Computed values

| crystal | space group | method | spectral reflectance R(λ) at 450 nm [%] | spectral reflectance R(λ) at 550 nm [%] | spectral reflectance R(λ) at 633 nm [%] | spectral reflectance R(λ) at 650 nm [%] |
|---|---|---|---|---|---|---|
| monoclinic Pd4AuB | #15 | DFT-r2SCAN | 52 | 58 | 61 | 61 |
| monoclinic Ag5Au2Te4 | #12 | r2SCAN+rVV10 | 36 | 37 | 34 | 33 |
| MnRh4AuGa2 | P4/mmm | DFT-r2SCAN | 52 | 53 | 53 | 53 |
| rhombohedral Fe3Ni2 | #166 | DFT-r2SCAN | 56 | 58 | 60 | 61 |
| monoclinic Ti2NiP | #11 | DFT-r2SCAN | 50 | 49 | 48 | 48 |
| orthorhombic Y5ScPd6 | #71 | DFT-r2SCAN | 35 | 48 | 61 | 62 |
| orthorhombic Sr2Ag3Ga2 | #63 | DFT-r2SCAN | 59 | 58 | 56 | 56 |
| tetragonal V2Mn2Ga | #107 | DFT-r2SCAN | 51 | 52 | 52 | 52 |
| rhombohedral SrCuAu4Sn2 | #166 | DFT-r2SCAN | 54 | 60 | 70 | 71 |
| HfFeRhSn | F-43m | DFT-r2SCAN | 45 | 41 | 40 | 42 |
| Mo2Fe3Ge | R-3m | DFT-r2SCAN | 55 | 57 | 58 | 58 |
| orthorhombic Rh2InSi | #63 | DFT-r2SCAN | 37 | 43 | 47 | 48 |
| cubic Cu2ZnGa | #225 | DFT-r2SCAN | 66 | 65 | 62 | 61 |
| orthorhombic Ca2Cu3Ga5 | #72 | DFT-r2SCAN | 52 | 69 | 66 | 65 |
| tetragonal TiNi2Si3 | #139 | DFT-r2SCAN | 52 | 53 | 54 | 55 |
| tetragonal MnRuIr2 | #139 | DFT-r2SCAN | 68 | 68 | 67 | 67 |
| orthorhombic HfTa2Rh5 | #55 | DFT-r2SCAN | 55 | 54 | 56 | 56 |
| trigonal InTi3Se6 | #164 | r2SCAN+rVV10 | 32 | 36 | 44 | 43 |
| tetragonal LaAgSbO | #129 | DFT-r2SCAN | 31 | 18 | 12 | 22 |
| cubic Y2RhPt | #225 | DFT-r2SCAN | 37 | 45 | 56 | 59 |
| monoclinic SrLaIn2 | #11 | DFT-r2SCAN | 43 | 50 | 51 | 50 |
| tetragonal LaSc5Ir4 | #123 | DFT-r2SCAN | 45 | 55 | 62 | 63 |
| orthorhombic CaMg4Pd | #51 | DFT-r2SCAN | 75 | 75 | 71 | 71 |
| NiCu4Zn5 | P4/mmm | DFT-r2SCAN | 39 | 74 | 84 | 85 |
| tetragonal MoPd5Cu4 | #123 | DFT-r2SCAN | 60 | 61 | 63 | 63 |
| orthorhombic Sc5PtAu2 | #55 | DFT-r2SCAN | 41 | 46 | 51 | 51 |
| orthorhombic LaMgPd | #51 | DFT-r2SCAN | 45 | 58 | 61 | 61 |
| LaCuAs | P63/mmc | DFT-r2SCAN | 36 | 45 | 47 | 48 |
| tetragonal La2PdPt4Al3 | #115 | DFT-r2SCAN | 51 | 50 | 58 | 59 |
| La2Pd2GeSb | P-6m2 | DFT-r2SCAN | 37 | 32 | 44 | 48 |
| cubic Ba2GaSn6 | #225 | DFT-r2SCAN | 64 | 63 | 60 | 60 |
| rhombohedral Sc8PTe4S3 | #166 | DFT-r2SCAN | 25 | 37 | 43 | 42 |